formula & space group & case & theory & remark & result \\
\hline
ordered In0.875Al0.125As & Pmm2, orthorhombic & neutral Al antisite on the In site (site 2 of 5), 32-atom cell, μi = μi(pure element) & SCAN+rVV10 & doubtful: it includes the strain energy of another functional's geometry & defect formation energy -0.41 eV \\
Nb3GaC & Cmcm & - & DFT (r2SCAN) & - & reflectance at 589 nm 53.35 %; refractive index at 589 nm 3.525; refractive index at 193 nm 2.070; extinction coefficient at 193 nm 2.248 \\
Ca2PtP & Amm2 & - & r²SCAN+SOC & doubtful: it includes the strain energy of another functional's geometry & energy of formation -1.09 eV per atom \\
Mg-Hf-Ni-Al compound MgHf2Ni4Al & P-3m1, trigonal & (10-10) surface plane, 7.1 Å thick layer & hybrid DFT (HSE06) & doubtful: it includes the strain energy of another functional's geometry & surface energy 2.31 J/m² \\
enargite-type Cu3SbS4 & - & P on the S site (site 2 of 3), 1 out of 16 & hybrid DFT (HSE06) & - & density of states within about 0.4 eV of the Fermi level 0.178 states/eV per atom \\
Hf2SnS2Se4 & P3m1, trigonal & As on the Se site (site 2 of 4), 1 out of 16 & HSE06+D3(BJ) & - & theoretical widest gap near the Fermi level 0.620 eV; theoretical gap between filled and empty levels 0.000 eV \\
GaI2 & Cm & Br substituting for I (site 3 of 3), 1 in 16 & r²SCAN+rVV10 & - & lattice constant a 8.251 Å; lattice constant b 10.26 Å; lattice constant c 6.966 Å; mean distance from the doped site to its nearest neighbour 2.368 Å; change in volume per atom -1.547 % \\
ruthenium cobalt nickel silicide Ru2Co2NiSi10 & C2/m, monoclinic & (110) surface plane, 9.1 Å thick layer & DFT (r2SCAN) & - & work function 4.89 eV \\
Au-Cu-Sn-Bi compound AuCu3Sn2Bi2 & P3m1, trigonal & - & DFT (r2SCAN) & - & volume 21.1 Å³ per atom \\
Mg-Sc-Ag compound Mg2Sc2Ag3 & R-3m, rhombohedral & (10-11) surface plane, 8.1 Å thick layer & BLYP & doubtful: it includes the strain energy of another functional's geometry & surface energy 0.92 J/m² \\
Sc-Ni-Al compound ScNiAl & P31m, trigonal & neutral Ni vacancy defect (6-fold site), 27-atom cell, μi = μi(pure element) & r²SCAN+rVV10 & - & defect formation energy 1.15 eV \\
lanthanum scandium oxide LaSc3O6 & R3, rhombohedral & - & MACE-MPA-0 (machine-learned potential) & - & shear modulus (Hill average) 65.38 GPa; Young's modulus (Hill average) 169.0 GPa; highest zone-centre vibration of the computed cell 618.7 cm⁻¹; energy of mixing from La2O3 and Sc2O3 in the R-3c structure 6.099 meV/atom; Poisson's ratio (Hill average) 0.293; longitudinal speed of sound in a polycrystal 6.871 km/s \\